First-principles data

formula; space group; system; functional; remark; ²⁵Mg Fermi contact term a_iso [MHz]; axial component b of the ²⁵Mg hyperfine tensor (A∥ = A_iso + 2b) [MHz]
HfO2; Pca21; La on Hf's site next to Mg on Hf's site, charge 0, spin 1/2, about C1 symmetry, nucleus: Mg with 7 O at 2.00 to 2.46 Å, part of the defect, 2.46 Å from the atom with the most spin; r2SCAN on HSE06 geometries; "the electron may be partly the host's own; the isotropic part lacks core polarization"; 0.72; -0.21
m-zirconia; -; Hf_Zr–Mg_Zr, charge -1, spin 1/2, about C1 symmetry, nucleus: Mg with 6 O at 2.02 to 2.24 Å, part of the defect, 2.18 Å from the atom with the most spin; hybrid DFT (HSE06); "this charge is never the stable one; the isotropic part lacks core polarization"; 1.98; -0.25
B1 magnesium oxide; -; Ni_Mg, charge 0, spin 1, about Oh symmetry, nucleus: Mg with 6 O at 2.10 Å, 4.21 Å from the atom with the most spin, mean of 6 alike; hybrid DFT (HSE06); the isotropic part lacks core polarization; -0.84; -0.14